Calculated properties

Calculations on a substitutional Se impurity at the O site (Se$_\text{O}$) in corundum (Al$_2$O$_3$) (lowest-energy configuration for each charge state) with HSE06 hybrid DFT (remark: not checked against measurements) yield a V$_{rel}$ (q = 0) of 18.3 Å³, a slope of the defect formation energy versus biaxial strain in the (001) plane (tensile positive) for charge state 0 of -465 meV/%, a strain sensitivity of the defect formation energy under [100] uniaxial tensile stress, signed minimum over orientations (q = 0) of -165 meV/% and a highest slope of formation energy vs. tensile strain among defect orientations, uniaxial stress along [100], charge 0 of -162 meV/%.